| compound | system | theory | remark | result |
|---|---|---|---|---|
| otherwise H-terminated Si(001)-(2×1) | reaction SiH2CH3* + H* → SiH2* + CH4(g) (elimination from an adsorbed fragment; the group's CH3 leaves with the other site's H) at the two atoms of one dimer (Si-SiH2CH3 and Si-H), 2.36 nm² cell | r²SCAN+rVV10 | not checked against measurements; may be too high, as the path was followed without spin | activation energy 2.87 eV |
| Al–Ga co-doped polar o-phase Hf0.5Zr0.5O2 (Pca2_1) with Al on 3.12% and Ga on 3.12% of cation sites, compensated by vacancies on 1.56% of O sites | stress-free, one quasi-random Hf15Zr15AlGaO63 cell, uniform polarization reversal through the tetragonal structure | LDA | not checked against measurements; the tetragonal structure is distorted | polarization reversal barrier 46.1 meV per formula unit; energy of the polarization-reversed state with respect to the starting state, for a fixed dopant arrangement 36.6 meV per formula unit; P_s along c (ΔP/2) 47.9 μC cm⁻² |
| otherwise H-terminated Ge(001)-(2×1) | reaction SiH3CH3(g) → SiH2CH3* + H* (dissociative adsorption) at the two atoms of one dimer (bare Ge and bare Ge), 2.56 nm² cell | rev-vdW-DF2//r²SCAN+rVV10 | r2SCAN+rVV10 missed its lab check on barriers | forward reaction barrier from the adsorbed state 0.76 eV; ΔE‡ measured from the infinitely separated reactants 0.32 eV; reverse activation energy 1.68 eV; overall reaction barrier, maximum energy rise from any state to a subsequent state 0.76 eV |
| non-crystalline Al2O3 with 7.2 surface OH groups per square nanometer | tricarbonyl(trimethylenemethane)ruthenium adsorbed on a full inhibitor layer of (dimethylamino)trimethylsilane (bound by SiMe3(NMe2) + H* → SiC3H9* + C2H7N; 2.7 per nm²), less one molecule per cell,, 1.11 nm² cell | transition-state theory on rev-vdW-DF2//r²SCAN+rVV10 | not checked against measurements; one patch of a glass that a learned potential made; the slab has a lower form; with estimated vibrations | activation energy of non-dissociative desorption at 250 °C (Arrhenius) 0.48 eV; 150 °C rate constant for desorption as the intact molecule, as log10(k/s⁻¹) 11.8; 250 °C rate constant for desorption as the intact molecule, as log10(k/s⁻¹) 12.9 |
| gaseous VO(OiPr)3 | - | PBE0-D3(BJ) | - | dipole moment μ 0.71 D; energy of the highest occupied molecular orbital -7.71 eV; computed E_gap (HOMO-LUMO) 6.17 eV; E_ZPE 786.3 kJ mol⁻¹; absolute entropy at 298 K (standard state) 569 J/(mol K); harmonic frequency of the mode with the highest IR intensity 1155 1/cm |
| gas-phase reaction TiF3(OH) → TiF3 + OH | - | a collision-limit estimate on r²SCAN-D4//PBE0-D3(BJ) | not checked against measurements | common logarithm of an upper bound on the high-pressure-limit rate constant in s⁻¹ at 200 °C -33.9; common logarithm of an upper bound on the high-pressure-limit rate constant in s⁻¹ at 300 °C -25.0; common logarithm of an upper bound on the high-pressure-limit rate constant in s⁻¹ at 400 °C -18.8 |
| reactant complex of the gas-phase silylation Ni(tmeda)Cl2 + Si2H6 → Ni(tmeda)(SiH3)Cl + SiH3Cl | triplet; tmeda: tetramethylethylenediamine | PBE0-D3(BJ)//ωB97X-D3(BJ) (ωB97X-V for some structures) | not checked against measurements | H − H(separated reactants) at 298 K -22.1 kJ mol⁻¹ |
| Cl replacing Ru at the coincidence heterointerface of RuAl(110) and the N-terminated (111) face of TiN | 1 solute per 1.64 nm², 13:21 surface unit cell match, twist angle 11.3°, TiN strain 1.7% and -1.2% | r2SCAN | not checked against measurements; an idealized interface, with no sites tried inside the TiN; the host has moments that may be an artifact | E_seg,FS (substitutional site in bulk RuAl, solute on the RuAl fracture surface, negative if favourable) -4.68 eV |